DFT results

WMoSi$_{2}$C$_{4}$ [P3m1, #156], -1% uniaxial deformation along [0001] by GGA-PBEsol => mean density of states in a window of roughly ±0.2 eV centred on E$_{F}$ 0.380 states/eV per atom, energy difference ΔE with respect to the unstrained lattice 1.432 meV/atom, longitudinal stress in uniaxial tension (+) or compression (−) -4.097 GPa
Rh3AsP [I212121] by BEEF-vdW => mean density of states in a window of roughly ±0.2 eV centred on E$_{F}$ 0.530 states/eV per atom
PdPtTe2 [Pmmm] by r2SCAN meta-GGA => mean density of states in a window of roughly ±0.2 eV centred on E$_{F}$ 0.141 states/eV per atom
InZn$_{5}$ [P4/mmm, #123] by BEEF-vdW => mean density of states in a window of roughly ±0.2 eV centred on E$_{F}$ 0.327 states/eV per atom
AgAl7 [C2/m] by HSE06 hybrid DFT => mean density of states in a window of roughly ±0.2 eV centred on E$_{F}$ 0.309 states/eV per atom
Co2LiSn [Fm-3m] by HSE06 hybrid DFT (remark: doubtful: a missing or small moment may come from starting with too little spin, or none) => mean density of states in a window of roughly ±0.2 eV centred on E$_{F}$ 0.279 states/eV per atom, Hill-averaged shear modulus G$_{H}$ 87.80 GPa, Hill Young's modulus E$_{H}$ 218.6 GPa, stiffness matrix element C11 227.3 GPa, stiffness matrix element C12 100.4 GPa, stiffness matrix element C44 109.1 GPa
CSi7 [R3] by GFN1-xTB (tight binding) => mean density of states in a window of roughly ±0.2 eV centred on E$_{F}$ 0.150 states/eV per atom
HfCoNiSi$_{3}$ [R3m, #160], at 4 GPa by GGA-PBEsol => mean density of states in a window of roughly ±0.2 eV centred on E$_{F}$ 0.349 states/eV per atom
CaAuAs [I4$_{1}$md, #109] by r2SCAN meta-GGA => mean density of states in a window of roughly ±0.2 eV centred on E$_{F}$ 0.274 states/eV per atom
In$_{2}$GaAsSb$_{2}$ [Cm, #8] by TASK => mean density of states in a window of roughly ±0.2 eV centred on E$_{F}$ 0.345 states/eV per atom
Ti$_{4}$IrAu [P4/mmm, #123] by r2SCAN+SOC (remark: doubtful: the average over energy may be far from the value at the Fermi level itself, and can even change the other way) => mean density of states in a window of roughly ±0.2 eV centred on E$_{F}$ 0.454 states/eV per atom
Heusler MnCo$_{2}$Si, +3% isotropic strain within the (110) plane by v2-sregTM => mean density of states in a window of roughly ±0.2 eV centred on E$_{F}$ 0.326 states/eV per atom, ⟨v$_{F}$⟩ 4.873 10⁵ m/s, spin polarization near the Fermi level 99.51 %, highest spin magnetic moment among all atomic sites 3.016 μB; vs expt.: unstrained MnCo2Si (Heusler, Fm-3m): ordered moment 3.57 μB (for Mn)
PtCd [P4/mmm] by DFT-LDA => mean density of states in a window of roughly ±0.2 eV centred on E$_{F}$ 0.261 states/eV per atom, ⟨v$_{F}$⟩ 10.44 10⁵ m/s
Pt2PdGe [Fmmm], on the lattice of Pt2NiGe by GGA-PBEsol (remark: doubtful: the average over energy may be far from the value at the Fermi level itself, and can even change the other way) => mean density of states in a window of roughly ±0.2 eV centred on E$_{F}$ 0.245 states/eV per atom
CuHf$_{3}$N$_{4}$ [Pm$\bar{3}$m, #221] by r2SCAN meta-GGA => mean density of states in a window of roughly ±0.2 eV centred on E$_{F}$ 0.283 states/eV per atom, Hill-averaged shear modulus G$_{H}$ 155.1 GPa, Hill Young's modulus E$_{H}$ 391.8 GPa, stiffness matrix element C11 518.2 GPa, stiffness matrix element C12 154.2 GPa, stiffness matrix element C44 139.4 GPa
Fe$_{6}$ZnSi [P4/mmm, #123], with the lattice vectors of Fe$_{6}$SnSi by r2SCAN meta-GGA (remark: doubtful: it relaxed to a cell whose proportions differ from the given one's by over 8%) => mean density of states in a window of roughly ±0.2 eV centred on E$_{F}$ 0.567 states/eV per atom, spin polarization near the Fermi level -34.41 %, highest spin magnetic moment among all atomic sites 2.741 μB